Simulation summary

Formula & Case & Method & Remark & Result \\
\hline
anatase TiO2(001) with a terminal hydroxyl coverage of 4.7 OH/nm² & reaction O-H* + TiCl4 → O-TiCl3* + HCl (first ligand exchange), A = 1.28 nm² per surface cell & transition-state theory on rev-vdW-DF2//r2SCAN+rVV10 & r2SCAN+rVV10 missed its lab check on barriers; other bonds change too; the products lie above the transition state & log rate (base 10, s⁻¹ per free site) with the gas at 1 Torr as the initial state, at 400 °C 4.2 \\
reaction H2O* + O* → 2 OH* on Si-terminated C49-TiSi2(021) (axes a < c < b) & - & harmonic transition-state theory on r2SCAN+rVV10//rev-vdW-DF2 & the same calculation in rev-vdW-DF2 missed its lab check on barriers & log₁₀(k_1/s⁻¹), forward step, per site with θ = 1 for each adsorbed reactant, T = 200 °C 13.0; log₁₀(k_1/s⁻¹), forward step, per site with θ = 1 for each adsorbed reactant, T = 300 °C 12.8; log₁₀(k_1/s⁻¹), forward step, per site with θ = 1 for each adsorbed reactant, T = 400 °C 12.7; log10 k_b (s⁻¹ per site, unit coverages) at 300 °C 3.3 \\
glassy ZrF4 & reaction Zr(CH3)* + F* + CH4(g) → Zr(CH3)2* + HF(g) at a top Zr atom (originally bonded to 6 F), surface area of 1.39 nm² per cell & r2SCAN+rVV10 & not checked against measurements; one site of one small amorphous model & reaction energy for uptake of the ligand 2.44 eV \\
dissociation of adsorbed Al(CH3O)Cl into Al(CH3O)* and Cl* on Al-terminated Al3Ta(110) & - & rev-vdW-DF2 & - & TS Al···Cl distance (bond cleavage) 3.69 Å; transition-state imaginary-mode wavenumber with immobile slab atoms, sign dropped 42 cm-1; net Bader charge of the adsorbate at the transition state -1.10 e; zero-point energy correction to the forward activation energy -0.02 eV \\
reaction of SnCl4 with CH3OH to form Sn(CH3O)Cl3 and HCl in the gas phase & - & ωB97M-V//ωB97X-D3(BJ) & - & molar reaction enthalpy Δ_rH at T = 298 K 50.2 kJ mol⁻¹; Gibbs free energy of reaction at 100 °C and 1 bar 49.8 kJ mol⁻¹; Gibbs free energy of reaction at 200 °C and 1 bar 50.0 kJ mol⁻¹; Gibbs free energy of reaction at 300 °C and 1 bar 50.2 kJ mol⁻¹; Gibbs free energy of reaction at 400 °C and 1 bar 50.3 kJ mol⁻¹ \\
periclase (magnesium oxide) & F_i center, charge state -1, free-carrier scattering neglected, defect concentration 1 × 10²⁰ cm⁻³ & r2SCAN + T-matrix and Boltzmann transport & this method missed its lab check on dopants that give free carriers; the defect's scattering is probably a little low; may not be converged in the phonon mesh & LTC at 300 K with the defect modelled as massless and altering only the interatomic force constants 34.6 W m-1 K-1 \\
β-Si3N4(0001) with OH and NH coverages of 6.0 and 6.0 nm⁻² & etch step (*N)2(*NH)Si(OH) + HF(g) → (*N)2SiF(OH)···*NH2 (HF adding across the Si-N back bond (to *NH)), simulation cell of 1.50 nm² & HSE06-D3(BJ)//r2SCAN+rVV10 & r2SCAN+rVV10 missed its lab check on barriers; the surface is metastable, as it has a lower form & E_act (adsorbed reactants → TS) 1.22 eV; transition-state energy relative to the separated reactants 0.69 eV; energy barrier for the reverse reaction, starting from an intermediate 0.18 eV \\
polar Pca2₁ HfO2 with cation-site fractions of 6.25% Sc and 6.25% Ta & σ = 0, single SQS configuration, Hf28Sc2Ta2O64 & r2SCAN+rVV10 & - & mean static k value at fixed strain 21.5; low-frequency dielectric constant along [100], the long axis, at constant strain 19.2; clamped static relative permittivity along b 23.4; ε_c at fixed strain (static, polar axis) 21.9 \\
S vacancy in free-standing puckered monolayer SnS & - & dielectric-dependent range-separated hybrid r2SCAN & an unsure charge correction; such values missed their lab check & ε(+2/+1) − E_v 1.11 eV; E_c − ε(+2/+1) 1.97 eV; CTL (+2/+1) w.r.t. vacuum -4.56 eV; ε(−1/−2) − E_v 2.45 eV; E_c − ε(−1/−2) 0.63 eV; CTL (-1/-2) w.r.t. vacuum -3.22 eV \\
hydroxylated α-Al2O3(0001), with 15.3 bridging OH per nm² & band of the bend of OH bonded to two Al (the 4th highest in wavenumber of 4 such; 3 modes per cell) at the reacting site after the step O-H* + Hf(MeCp)2Me(OMe) → O-Hf(MeCp)2(OMe)* + CH4, 1.4 nm² cell & rev-vdW-DF2 & not checked against measurements; the product may have lower forms; less sure, as it couples to atoms that were held & infrared intensity per cell for polarization perpendicular to the surface 13 km/mol \\
gas-phase decomposition of the RhH(PF3)⁻ anion to PF3⁻ and neutral RhH & - & ωB97M-V//ωB97X-D3(BJ) & not checked against measurements; unsure, as CCSD(T) disagrees & 0 K dissociation energy 3.76 eV \\
B2H6 over Ir(111) partly covered by a (2×2) O adlayer of one-quarter monolayer in fcc threefold hollows & coverage 0.98 × 10¹⁴ cm⁻², molecular state & r2SCAN+rVV10 & not checked against measurements; at best metastable, as a reacted form is lower in r2SCAN+rVV10 & E_ads (negative for stable adsorption) -0.35 eV \\
aqueous oxidation of the Si-Si bond of SiH(OH)-SiH2 in the ring SiH(OH)(SiH2)3 (a cluster model of amorphous silicon) by peracetic acid & extra explicit H2O: 3, etchant: 1 mol/L, reaction type: multistep oxidation & LC-ωPBE-D3(BJ)/SMD//B3LYP-D4 & this method missed its lab check; the change with temperature is unreliable & decadic logarithm of the Eyring–Polanyi rate per bond in s⁻¹ at 80 °C with etchant at 1 mol dm⁻³ -1.5 \\
(111)-oriented CoSi2 with a bare surface ending in the atomic planes Si, Co, Si & C atom (bonded to 3 H and C; C-C 1.52 Å) of intact adsorbed acetylacetone (enol), adsorbed at a surface density of 0.91 × 10¹⁴ per cm² & PBEsol ΔSCF on r2SCAN+rVV10 geometries & not checked against measurements & core-level C 1s binding-energy shift (relative to C bonded to 3 H and C in gaseous Hacac, 1.50 Å from its heavy neighbour, after adding the adsorbate-free surface's work function) -1.37 eV \\
oxygen-deficient Hf0.25Zr0.75O2 in the antipolar Pbca phase, with 4.69% of oxygen sites empty and no charge compensation & σ = 0, single SQS configuration, Zr24Hf8O61 & PBEsol & not checked against measurements & relative energy (polar Pca2_1 phase = 0) -16.6 meV per formula unit \\
zinc blende indium phosphide & La_In center, charge state q = 0 & r²SCAN & - & La–P interatomic distance (4 closest P neighbours) 2.81 Å; longitudinal force constant Φ_L(La–P) for the 4 P atoms nearest to La 5.8 eV/Å² \\